Computed values

crystal	space group	system	method	remark	result
iron aluminum hydride Fe3AlH	Pm-3m, cubic	-2.4% axial strain in the [110] direction	DFT-r2SCAN	-	calculated bandgap energy 0.00 eV
SnGeHf2O8	Cmm2	-	HSEsol	-	calculated bandgap energy 3.90 eV
Mn3Co3Pt2 intermetallic	P4mm, tetragonal	-1% biaxial strain parallel to (001)	DFT-r2SCAN	not the ground state	magnetic moment 2.27 Bohr magnetons per atom
MgMnC2O6	R-3, rhombohedral	-	HSE03	-	magnetic moment 0.50 Bohr magnetons per atom
barium hafnium lead oxide Ba3HfPb2O9	Amm2, orthorhombic	-	SevenNet-l3i5 (machine-learned potential)	-	mean atomic volume 15.9 Å³ per atom
GaBNSb	Pmm2, orthorhombic	under 3 GPa pressure	rev-vdW-DF2	doubtful	average electron speed at the Fermi level 7.746 10⁵ m/s
calcium niobium tin oxide Ca2NbSnO6	P4/mmm, tetragonal	-	DFT-PBEsol	-	crystal density 4.977 g cm⁻³; average nearest-neighbor distance 2.166 Å; unit-cell edge length a 4.005 Å; c 8.066 Å; average nearest-neighbor distance at the 12-coordinate Ca site 2.839 Å
Ga5AlN5P	P3m1	+1.5% biaxial strain in the (0001) plane	PBE+D3	-	mean atomic volume 13.1 Å³ per atom